- La2Rh2AlSi (space group P4mm), on the lattice of La2Co2AlSi: TM DOS near EF (about ±0.2 eV) 0.440 states/eV per atom